Simulation summary

Task: estimate the DD-PBE0 result for (N2)_i in a-InZnO (In:Zn = 1:3) (mean over sites beside voids) (remark: a learned potential made the glass; not checked against measurements; a lower hop is often missed; one hop doesn't show how mobile it is; the sites that gave a value needn't be typical).
Answer: lowest single-hop diffusion barrier for N2 (q = 0) 1.47 eV